crystal; space group; observed; functional; computed band gap [eV]
SnGe3Se4; Pm, No. 6; -; DFT-HSE06; 1.19
SrRhP; P21/c; -; DFT-r2SCAN; 0.00
C24H18Cl4Mn2N12; P-1, No. 2; -; DFT-HSE06; 2.46
BeO; P63/m; "BeO (P63mc): band gap = 10.59 eV (ground-state structure, not zinc-blende; at Γ)"; DFT-HSE06; 8.31
Ti4Ta2Au3C3; C2/c, No. 15; -; DFT-r2SCAN; 0.00
Cs2Yb2AsP; P4mm, No. 99; -; DFT-HSE06; 1.39
CdAl2B28; P1, No. 1; -; DFT-HSE06; 1.32
K2PtCl6-type rubidium hexachlorotitanate(IV); -; -; DFT-HSE06; 3.45